Simulation summary

compound  space group  case  functional  result
CoF₃  C2/c  element: Li  r2SCAN+U  mean potential for lithium intercalation 4.81 V; theoretical specific capacity for lithium insertion 112 mAh/g
FeNb2O6  P1  element: Li  r2SCAN+U  mean potential for lithium intercalation 1.81 V
Cu₄YO₈Cl  I4/mmm  element: Li  DFT-r2SCAN  mean potential for lithium intercalation 4.88 V; theoretical specific capacity for lithium insertion 52 mAh/g
MnO₂  I4₁/amd  element: Li  r2SCAN+U  mean potential for lithium intercalation 3.48 V; theoretical specific capacity for lithium insertion 148 mAh/g
CaNiCo3O8  R-3m  element: Li  r2SCAN+U  mean potential for lithium intercalation 3.86 V; theoretical specific capacity for lithium insertion 65 mAh/g
MnF₄  Pmmn  element: Li  r2SCAN+U  mean potential for lithium intercalation 5.67 V; theoretical specific capacity for lithium insertion 100 mAh/g
Mo₃O₁₄P₂  C2  element: Li  r2SCAN+U  mean potential for lithium intercalation 3.74 V; theoretical specific capacity for lithium insertion 91 mAh/g
VCoO₄  Cmcm  element: Li  r2SCAN+U+rVV10  mean potential for lithium intercalation 4.03 V; theoretical specific capacity for lithium insertion 148 mAh/g